{"compound": "In3GaO6", "space_group": "R-3", "system": "Sn replacing Ga (site 1 of 2), substituted fraction x = 1/4", "method": "PET-OMat-S (machine-learned potential)", "substitutional energy [eV]": 0.98}
{"compound": "Ga2SeSTe", "space_group": "Cc", "method": "PET-MAD-S 1.6 (machine-learned potential)", "aggregate shear-wave velocity V_S [km/s]": 2.118, "Debye temperature Θ_D from the average sound velocity [K]": 231.3}
{"compound": "SrPd3P", "space_group": "Pm", "system": "Se substituting for P, 1 in 6", "method": "PBEsol", "substitutional energy [eV]": 0.81}
{"compound": "RbBrCl2", "space_group": "R-3m", "system": "neutral vacant Cl site, 48-atom supercell, referenced to the pure elements", "method": "mBEEF", "remark": "doubtful: it includes the strain energy of another functional's geometry", "formation energy [eV]": 1.30}
{"compound": "IrNi4", "system": "film with its surfaces parallel to the (100) planes, roughly 8 Å in thickness, corresponding to a {310} face of the cubic parent", "method": "PBEsol", "work function Φ [eV]": 4.98}
{"compound": "Zn2Sn2PBi2Sb", "space_group": "P1", "method": "PET-OMAD-S (machine-learned potential)", "bulk modulus [GPa]": 46}
{"compound": "Ta2W3Mo2", "system": "(10-11) film, about 11 Å thick (on the ordered crystal's own axes)", "method": "HSE06", "work function Φ [eV]": 3.92}
{"compound": "ZrPtSi2", "space_group": "Cmcm", "system": "As replacing Si (3-fold site), substituted fraction x = 1/36", "method": "HSE06", "DOS within ~0.4 eV of E_F [states/eV per atom]": 0.190}
{"compound": "CaSb", "space_group": "P-62m", "system": "Si replacing Sb (site 2 of 2), substituted fraction x = 1/18", "method": "HSE06", "remark": "doubtful: the cell isn't fully relaxed", "substitutional energy [eV]": 1.83}
{"compound": "Fe2Pt", "space_group": "I41/amd", "system": "(001) slab, slab thickness = 16.9 Å", "method": "PBEsol", "work function Φ [eV]": 4.97}
{"compound": "MgZn5Te6", "space_group": "P3m1", "system": "Au substituting for Zn (site 2 of 5), 1 in 15", "method": "revTPSS", "remark": "doubtful", "total magnetic moment per cell [μB]": 0.319, "maximum local spin moment [μB]": 0.045}
{"compound": "BaPb3Se3S", "space_group": "I4/mmm", "method": "vdW-DF2", "remark": "doubtful: it includes the strain energy of another functional's geometry", "heat of formation [eV atom⁻¹]": -1.00}